## BaSrAgZn intermetallic in Amm2
r2SCAN meta-GGA results
average Ba Bader charge: 1.04 e
average Sr Bader charge: 1.23 e
average Ag Bader charge: -1.33 e
average Zn Bader charge: -0.94 e

## Sc<sub>5</sub>RhGa<sub>4</sub> intermetallic in P4/mmm
r2SCAN meta-GGA results
EFG tensor eigenvalue V<sub>zz</sub> for Rh: -2.65 ×10²¹ V/m²
Rh quadrupolar asymmetry parameter η<sub>Q</sub>: 0.00

## Ta<sub>2</sub>VRh<sub>9</sub> intermetallic in P4/mmm
r2SCAN meta-GGA results
D(E<sub>F</sub>): 0.48 per eV per atom

## Al<sub>2</sub>Ca<sub>3</sub>F<sub>2</sub>O<sub>13</sub>Si<sub>3</sub>Ti in P-1
r2SCAN meta-GGA results
Si–O nearest-neighbor distance: 1.63 Å
Al–F nearest-neighbor distance: 1.83 Å
Ti–O nearest-neighbor distance: 1.84 Å
Ca–O nearest-neighbor distance: 2.24 Å
Ca–F nearest-neighbor distance: 2.28 Å